Computed values

* NiCo$_{3}$Si$_{2}$ (Pm, no. 6): r²SCAN mass density 7.694 g/cm³, ⟨d$_{NN}$⟩ 2.297 Å, lattice parameter along the a axis 4.852 Å, lattice constant b 3.703 Å, c 7.009 Å, lattice parameter β (conventional cell) 91.04 degrees
* Zr$_{2}$GeSiO$_{8}$ (Imm2, no. 44): GGA-PBEsol mass density 5.322 g/cm³, ⟨d$_{NN}$⟩ 1.859 Å, lattice parameter along the a axis 6.443 Å, lattice constant b 6.517 Å, c 6.110 Å, mean Zr–neighbor distance (6 nearest neighbors) 2.077 Å
* SnO$_{2}$ (P3$_{1}$21, no. 152): GGA-PBE mass density 4.550 g/cm³, ⟨d$_{NN}$⟩ 1.971 Å, lattice parameter along the a axis 5.464 Å, c 6.382 Å, mean Sn–neighbor distance (4 nearest neighbors) 1.975 Å [observed: SnO2 (P42/mnm): density = 7 g/cm³ (288 to 298 K)]
* 3R-MoSe$_{2}$ (R3m, no. 160): PBE+D3(BJ) mass density 7.135 g/cm³, ⟨d$_{NN}$⟩ 2.528 Å, lattice parameter along the a axis 3.284 Å, c 18.98 Å, mean Se–neighbor distance (3 nearest neighbors) 2.528 Å [observed: a = 3.296 Å (3R); MoSe2 (2H, P63/mmc): density = 6.9 g/cm³]
* BiSb$_{3}$Se$_{5}$S (Pm, no. 6): rev-vdW-DF2 mass density 6.134 g/cm³, ⟨d$_{NN}$⟩ 2.812 Å, lattice parameter along the a axis 7.041 Å, lattice constant b 4.061 Å, c 19.11 Å, lattice parameter β (conventional cell) 97.14 degrees
* In2Al2S3Se (Pm): GGA-PBEsol mass density 4.295 g/cm³, ⟨d$_{NN}$⟩ 2.439 Å, lattice parameter along the a axis 4.540 Å, lattice constant b 3.799 Å, c 10.29 Å, lattice parameter β (conventional cell) 90.47 degrees
* Hf$_{3}$Si$_{3}$N$_{8}$ (Imm2, no. 44): GGA-PBE mass density 7.587 g/cm³, ⟨d$_{NN}$⟩ 1.886 Å, lattice parameter along the a axis 5.759 Å, lattice constant b 6.229 Å, c 8.930 Å, mean Hf–neighbor distance (4 nearest neighbors) 2.124 Å
* AuK$_{3}$Si$_{3}$Ge (Pmn2$_{1}$, no. 31): r²SCAN mass density 3.315 g/cm³, ⟨d$_{NN}$⟩ 2.761 Å, lattice parameter along the a axis 11.89 Å, lattice constant b 5.949 Å, c 6.674 Å, mean Ge–neighbor distance (4 nearest neighbors) 2.559 Å
* Sr$_{2}$Sb$_{2}$BiP (Imma, no. 74): r²SCAN mass density 5.552 g/cm³, ⟨d$_{NN}$⟩ 2.822 Å, lattice parameter along the a axis 6.524 Å, lattice constant b 6.555 Å, c 18.43 Å, average nearest-neighbor distance for phosphorus atoms 2.447 Å
* Ti$_{3}$SiO$_{8}$ (Immm, no. 71): r²SCAN mass density 4.249 g/cm³, ⟨d$_{NN}$⟩ 1.854 Å, lattice parameter along the a axis 5.805 Å, lattice constant b 6.336 Å, c 6.369 Å, mean Ti–neighbor distance (6 nearest neighbors) 1.956 Å
* In$_{2}$Zr$_{2}$CN$_{3}$ (P4/mmm, no. 123): GGA-PBEsol mass density 7.684 g/cm³, ⟨d$_{NN}$⟩ 2.294 Å, mean In–neighbor distance (6 nearest neighbors) 2.327 Å, mean Zr–neighbor distance (6 nearest neighbors) 2.327 Å
* ZnHg$_{3}$S$_{4}$ (Amm2, no. 38): GGA-PBEsol mass density 6.930 g/cm³, ⟨d$_{NN}$⟩ 2.439 Å, lattice parameter along the a axis 4.051 Å, lattice constant b 8.143 Å, c 11.55 Å, mean Hg–neighbor distance (4 nearest neighbors) 2.536 Å